| Compound | Space group | Case | Functional | Remark | Result |
|---|---|---|---|---|---|
| OH-terminated α-cristobalite SiO2(101) bearing 4.9 single Si–OH groups per square nanometer | - | surface O atom (bonded to Si; accepting 2 H bonds from O; 0.4 Å below the adsorbate-free surface's top heavy atom) beside reacted 1,3-dimethylimidazol-2-ylidene (turned into C5H9N2 (with H from the slab, with no bond to the surface)), coverage 0.61 per nm² | r2SCAN on r2SCAN+rVV10 geometries | other products may be lower | net Bader charge of the oxygen atom in the ground state -1.55 e; q_Bader(O) with the core hole (hole charge included) -0.87 e |
| RhCp(C2H4)2/NH3 thermal ALD process for Rh on Rh(211) | - | doses: 10 Pa for 2 s then 100 Pa for 10 s, with 5 s purges | a mean-field microkinetic model on r2SCAN+rVV10//rev-vdW-DF2 (worse than guessing on published processes) | this model missed its lab check; every site acts as a step edge in the model; the precursor already loosens a ligand as it lands; the model has no sink for the precursor's carbon, so any that stays limits growth; no sign that the precursor is stable; the slab's lower magnetic state isn't used | high-temperature end of the ALD window for a scan from 50 to 400 °C 400 °C |
| polar Pca2₁ phase of Hf0.5Zr0.5O2 with 6.25 cat.% Er and compensating vacancies on 1.56% of O sites | - | (111) film at -2% biaxial strain, one quasi-random Hf15Zr15Er2O63 cell, single domain, axis 1 the long one and 3 along the polarization as counted from fluorite | r2SCAN+rVV10 | not checked against measurements | e33 -1.81 C/m²; e31 -0.84 C/m²; e32 -1.67 C/m²; e15 -0.08 C/m²; e24 0.73 C/m² |
| rubidium–barium neutral-atom pair in isolation | - | lowest electronic state found, head-on collision, by centre-of-mass energy | scalar-relativistic ωB97M-V | not checked against measurements | distance of closest approach at 1 eV 3.081 angstrom; distance of closest approach at 3 eV 2.494 angstrom; distance of closest approach at 10 eV 2.044 angstrom; distance of closest approach at 30 eV 1.668 angstrom; distance of closest approach at 100 eV 1.290 angstrom; distance of closest approach at 300 eV 0.973 angstrom |
| oxygen-vacancy–fluorine complex near the amorphous SiO2/amorphous InGaZnO4 interface (model no. 2) | - | 1.2 Å into the amorphous InGaZnO4 from interface 1 | r2SCAN | one site in one model; not checked against measurements | E_b(F) at constant q = +1 (vs. free F atom, E_b > 0 means bound) 6.12 eV |
| N in place of one Rh atom 0.8 Å below the Si-terminated MnP-type RhSi(011) surface | - | axes b < a < c, N relaxes off the site | r2SCAN+rVV10 on rescaled rev-vdW-DF2 geometries | the same calculation in rev-vdW-DF2 missed its lab check on pure metals | E_form(N_Rh) with respect to NH3(g) − 3/2 H2(g) and solid Rh 3.26 eV; segregation energy E_seg with respect to the same type of site at a depth of 3.3 Å (negative if this site is favoured) -0.32 eV |
| cubic BAs | F-43m | O on As's site, charge -1, 2 unpaired electrons, O relaxed off the site, no free-carrier scattering | PBEsol (partly with r2SCAN force constants) + T-matrix and Boltzmann transport | the same calculation in r2SCAN missed its lab check on dopants that give free carriers; leaves out scattering by the defect's spin or reorientation; from a small supercell, whose images affect the defect strongly | defect concentration giving Δκ_L/κ_L,0 = −10% at 300 K 4.3e+17 per cm³; defect concentration giving Δκ_L/κ_L,0 = −50% at 300 K 4.3e+18 per cm³ |
| Si-terminated NbSi2(10-12) surface with one Si atom at 4.1 Å depth replaced by Pt | - | - | RPBE on rescaled rev-vdW-DF2 geometries | the same calculation in rev-vdW-DF2 missed its lab check on pure metals | substitution energy of Pt for Si relative to bulk Pt and bulk Si 1.07 eV |